UZrN2 (R-3m, rhombohedral) / DFT (r2SCAN) / formation energy per atom -1.79 eV atom⁻¹
(0001)-oriented Re3Co surface (P6_3/mmc, hexagonal) / DFT (r2SCAN) (remark: on (0001), C next to Re, O to Co and Re) / r2SCAN energy of CO2 fragments coadsorbed on neighboring sites -2.21 eV
ErTaC2 (R-3m, rhombohedral) / DFT (r2SCAN) / shear modulus 174 GPa / Young's modulus of elasticity 416 GPa
Sr5Ag2 (C2/c, monoclinic) / DFT (r2SCAN) / bulk elastic modulus 18 GPa
CaF2 (Pnma, orthorhombic) / DFT (r2SCAN) / ε∞ (r2SCAN) 2.33; vs experiment: CaF2 (fluorite, Fm-3m): electronic permittivity 2.045
LuFeAl (Amm2, orthorhombic) / DFT (r2SCAN) / calculated density 8.22 g/cm^3 / decomposition energy (negative if stable) 2 meV/atom / cohesive energy (E_coh) 4.52 eV atom⁻¹ / DOS at EF 0.53 per eV per atom
SrSnGeO5 (C2/c, monoclinic) / r2SCAN+rVV10 / average volume per atom 13.4 Å3/atom
(001)-oriented MoPd2 surface (Immm, orthorhombic) / DFT (r2SCAN) / surface energy γ 2.28 J m-2
AgCu7Ga8O16 (P1) / DFT (r2SCAN) / ε∞ (r2SCAN) 5.29
(10-1)-oriented Mg16Hf7TcO32 surface (C2/m, monoclinic) / DFT (r2SCAN) / surface energy γ 1.04 J m-2
TiTa2N (P4/nmm, tetragonal), neutral N-site vacancy / DFT (r2SCAN) / change in total cell magnetization due to one vacancy 0.00 μ_B
(114)-oriented YPd5Al2 surface (I4/mmm, tetragonal) / DFT (r2SCAN) / workfunction 4.43 eV